First-principles data

IrTaO4 [I41md] was studied in DFT-PBEsol, where its average electron effective mass equals 1.44 m_e.

RbNaS [F-43m] was studied in DFT-PBEsol, where its average electron effective mass equals 0.31 m_e.

Within mBJ, CsIrTe2 [R-3m] is found to have an average electron effective mass of 0.32 m_e.

hexagonal SrLiBi [P63/mmc] was studied in hybrid DFT (HSE06) (remark: doubtful), where its average electron effective mass equals 0.33 m_e.

monoclinic Ga2Ge2O7 [C2/m] was studied in DFT-PBEsol, where its average electron effective mass equals 0.26 m_e.

cubic Rb4H3Cl [Pm-3m] was studied in DFT-PBEsol, where its average electron effective mass equals 0.48 m_e.

Within DFT (r2SCAN), CaAl2C2 [P-3m1] is found to have an average electron effective mass of 0.39 m_e.

Within DFT (LDA), tetragonal NaLiIn2Se4 [I-4] is found to have an average electron effective mass of 0.20 m_e.

rhombohedral NaIH6 [R-3m] was studied in PBEsol+SOC (remark: doubtful), where its average electron effective mass equals 0.30 m_e.

monoclinic Cs2Cd2SPo2 [C2/m] was studied in DFT-PBEsol, where its average electron effective mass equals 0.14 m_e.

Within optB88-vdW, tetragonal CaCu2SiS4 [I-42m] is found to have an average electron effective mass of 0.23 m_e.

orthorhombic KTlS3 [Cmc21] was studied in DFT (LDA), where its average electron effective mass equals 0.36 m_e.

triclinic Sn4S6TeSe [P1] was studied in optB88-vdW, where its average electron effective mass equals 0.37 m_e.

orthorhombic Ca2ZnSSe2 [Cmc21] was studied in DFT-PBEsol, where its average electron effective mass equals 0.29 m_e.

Within r2SCAN+rVV10, PbGeO4 [I41md] is found to have an average electron effective mass of 0.13 m_e.

monoclinic AgZnInS3 [Cm] was studied in DFT (r2SCAN), where its average electron effective mass equals 0.15 m_e.

CsRb3Se2 [P-4m2] was studied in vdW-DF, where its average electron effective mass equals 0.32 m_e.

ScZn2SbS5O [P1] was studied in AM05, where its average electron effective mass equals 1.14 m_e.

AgAl3As2Se2 [P-4m2] was studied in hybrid DFT (HSE06), where its average electron effective mass equals 0.16 m_e.

Within DFT (LDA), tetragonal TaAsO5 [P4/nmm] is found to have an average electron effective mass of 0.90 m_e.

Within DFT-PBEsol, monoclinic Ag2PbSiS2Se2 [C2] is found to have an average electron effective mass of 0.60 m_e.

Within DFT-PBEsol, rhombohedral B5P2AsSb2 [R3m] (remark: doubtful: the gap is so narrow that the bands may be inverted) is found to have an average electron effective mass of 0.35 m_e.

Within DFT-PBEsol, LiAg2Al3O6 [C2/m] is found to have an average electron effective mass of 0.59 m_e.

tetragonal AgZn2AlO4 [I-42m] was studied in LMBJ, where its average electron effective mass equals 0.39 m_e.